Simulation summary

| crystal | symmetry | system | method | result |
|---|---|---|---|---|
| RbAu₃Ga₂ intermetallic | Pnma | (011) face | r²SCAN | surface energy σ 0.59 J/m^2 |
| NaBiSe₂ (sodium bismuth selenide) | R-3m | (10-11) face | r2SCAN+rVV10 | surface energy σ 0.52 J/m^2 |
| CsErZnSe₃ (cesium erbium zinc selenide) | Cmcm | - | HSEsol, of the electrons alone, at long wavelengths | optical birefringence 0.286; refractive index n 2.232 |
| MnIn₂F₆ (manganese indium fluoride) | P-1 | - | HSE06+D3 | calculated bandgap 3.65 eV |